Simulation summary

Mg<sub>2</sub>BC<sub>2</sub> [I4/mmm] by HSE06 hybrid DFT → lowest zone-center optical phonon frequency (negative if imaginary) 229.7 cm^-1
CaLa2Te3 [P-3m1] by DFT (PBEsol) → lowest zone-center optical phonon frequency (negative if imaginary) 73.22 cm^-1, phonon resistivity ρ<sub>ph</sub> perpendicular to c at T = 300 K 31.65 μΩ-cm, c-axis resistivity due to electron-phonon scattering at 300 K 91.15 μΩ-cm, electron-phonon coupling strength λ 0.301, average distance an electron travels between collisions at 300 K 6.603 nm
HfSi<sub>3</sub>C<sub>4</sub> [Amm2] by HSE06 hybrid DFT → calculated energy gap 1.9 eV
Cu<sub>2</sub>HgSiSTeSe<sub>2</sub> [Cm] by r2SCAN meta-GGA → average distance d<sub>avg</sub> from Se to the 4 nearest atoms 2.477 Å, average distance d<sub>avg</sub> from Te to the 4 nearest atoms 2.612 Å